crystal	symmetry	method	formation energy [eV atom⁻¹]
Cu6SeS3Cl4	R3	DFT (r2SCAN)	-0.32